| Compound | Symmetry | Case | Theory | Result | experiment |
|---|---|---|---|---|---|
| TlAgSe | P4/nmm | - | r²SCAN+rVV10 | density 8.67 g/cm³; energy above competing phases 5 meV/atom; cohesive energy 3.04 eV/atom | TlAgSe (TiNiSi type, Pnma): density 8.93 g/cm³ (X-ray diffraction) |
| La2Pa4O13 | No. 12 | - | r2SCAN | net moment 0.0 μB/atom | - |
| PbCO3 | No. 160 | gap: HSE06, wavelength: 589, thickness: 500 | r²SCAN+rVV10 with independent particles and HSE06's gap, at long wavelengths | long-wave refractive index by independent particles 2.01; long-wave birefringence by independent particles 0.240 | PbCO3 (cerussite, Pnma): refractive index 2.08 (at 589 nm), size of the birefringence 0.274 (single crystal, natural gem mineral) |
| SrCdPb | C2/m | - | r2SCAN | density 7.30 g/cm³; energy above competing phases 51 meV/atom; cohesive energy 2.41 eV/atom; states at Fermi level 0.30 per eV per atom | - |
| LuOBr | P4/nmm | - | an optimally tuned hybrid with spin-orbit coupling | computed band gap 6.7 eV | - |
| LuPb3 | No. 139 | - | r2SCAN | energy of formation -0.2 eV/atom | - |
| P2SeS2 | No. 8 | - | r2SCAN | density 2.35 g/cm³; energy above competing phases 61 meV/atom; cohesive energy 3.16 eV/atom | - |
| CaCu2Sn | No. 225 | - | r2SCAN | energy of formation -0.2 eV/atom | - |
| YFeN2 | No. 122 | - | r2SCAN | energy of formation -0.9 eV/atom | - |
| Ag2RhO2(AsO4) | No. 2 | - | r2SCAN | density 6.24 g/cm³; energy above competing phases 96 meV/atom; cohesive energy 3.85 eV/atom | - |
| La2MnH7 | R-3m | start: HSE06 | GW (G₀W₀@HSE06) | computed band gap 2.0 eV | - |
| Li3Rh4O8 | No. 166 | - | r2SCAN | computed band gap 0.0 eV | - |
| Mg2ZnN2 | No. 166 | - | HSE06 | energy of formation -0.5 eV/atom | - |
| Cs4CrS4 | No. 217 | - | PBE | largest atomic moment 1.69 μB; magnetisation 0.04 T; lead of parallel spins over the best other order 0.0 meV per magnetic atom | - |
| LiCo2O4 | No. 10 | - | r²SCANh | net moment 0.0 μB/atom | - |
| TiF2 | No. 225 | - | harmonic phonons (r²SCAN+U, with PBEsol's Born charges) | lowest optical phonon at Γ (negative if imaginary) by r2SCAN+U 317 cm⁻¹; highest phonon at Γ without the LO shift by r2SCAN+U 369 cm⁻¹; lowest phonon among the waves that double the cell (negative if imaginary) by r2SCAN+U 169 cm⁻¹; most imaginary phonon (negative, or 0 if there is none) by r2SCAN+U 0 cm⁻¹; top of the phonon spectrum by r2SCAN+U 460 cm⁻¹; mean phonon frequency by r2SCAN+U 289 cm⁻¹ | - |